Simulation summary

formula	symmetry	system	theory	result
YScSi2O7	C2/c, #15	C2 order with 33% unlike pairs	r²SCAN	atomic volume 12.3 Å^3/atom
Cu2PbTiSe4	I-4, #82	-	GGA-PBE	ΔE_f -0.51 eV per atom